* (021)-oriented Ti2Zn2Al surface in Cmmm, no. 65: r²SCAN E_surf 1.78 J/m²
* (21-30)-oriented Zr7Co3 surface in P6_3mc, no. 186, NM calculation: r²SCAN E_surf 1.84 J/m²
* La2Pd5Cu5 in Cmmm, (101) surface: r²SCAN E_surf 1.40 J/m²
* (211)-oriented Dy3Sb5O12 surface in I-43m, no. 217: r²SCAN E_surf 0.90 J/m²